Calculated properties

Compound	Symmetry	Case	Functional	Remark	Result
alpha-Al2O3	R-3c	F on O's site next to La on Al's site, charge 0, spin 1/2, about C1 symmetry, nucleus: F with 1 Al at 1.75 Å and 1 La at 2.22 Å, part of the defect, 2.72 Å from the atom with the most spin	hybrid DFT (HSE06)	this charge is never the stable one; in a test radical the isotropic part was over 25% off the all-electron value	¹⁹F hyperfine A-tensor eigenvalue with the smallest absolute value 473 MHz; principal value of A(¹⁹F) with the second-largest magnitude 487 MHz; ¹⁹F principal hyperfine coupling constant (largest in magnitude) 802 MHz; core-polarization contribution to the isotropic ¹⁹F hyperfine constant -60.8 MHz
Al2O3 film on (0001)-oriented 4H-SiC	-	interstitial H (charge -1; 2.8 Å into the amorphous Al2O3 from the interface at the Si face (0001) of 4H-SiC; nearest its centre are H at 0.0 Å, Al at 1.8 Å and Al at 1.8 Å) in a stack	PBEsol on HSE06 geometries	atoms' shifts narrowly missed their lab check; one small model of the interface; includes a wider rearrangement of the stack; atoms move off their sites	initial-state contribution to the defect-induced O 1s binding-energy shift ΔEB of an individual atom 2.6 Å from the defect center (algebraically higher of 2 distinct shifts at that distance) -0.51 eV; initial-state contribution to the defect-induced O 1s binding-energy shift of an atom 2.7 Å from the defect's center 1.37 eV; initial-state Al 2p core-level shift (CLS) in binding energy due to the defect for a single atom at 3.1 Å from its centre (lower in value of 2 inequivalent sites there) -0.93 eV; initial-state contribution to the defect-induced Al 2p binding-energy shift ΔEB of an individual atom 3.1 Å from the defect center (algebraically higher of 2 distinct shifts at that distance) -0.64 eV; initial-state contribution to the defect-induced O 1s binding-energy shift of an atom 3.3 Å from the defect's center -0.80 eV; initial-state contribution to the defect-induced O 1s binding-energy shift of an atom 3.4 Å from the defect's center -0.08 eV
cubic cadmium sulfide	No. 216	interstitial iron atom (Fe_i)	r2SCAN with HSE06 band edges	a lower state may be missing	E_ZPL (hole capture, initial charge +1) 1.49 eV; structural relaxation energy after a defect of charge +1 captures a hole 0.84 eV; average phonon energy for hole capture in charge state +1 18 meV; lower bound on the Huang–Rhys factor S for hole capture in charge state +1 46.8; crossing-point barrier for nonradiative multiphonon hole capture by the center in charge state +1 0.13 eV; full width at half maximum of the emission band at 300 K for hole capture at charge +1 0.50 eV
a Ge dangling bond (backed by two Ge and one Si) near the interface of SiO2 on relaxed Si0.25Ge0.75(001)	-	0.5 Å into the Si0.25Ge0.75 from interface 2, total charge 0, reaction: Ge-H → H in one of that atom's back bonds	HISS + transition-state theory with a kT/h prefactor	one path at one site in one model; the same calculation in HSE06 missed its lab check	log10 of the ZPE-corrected forward rate constant in s⁻¹ at 125 °C -7.0; log10 of the ZPE-corrected forward rate constant in s⁻¹ at 400 °C 1.4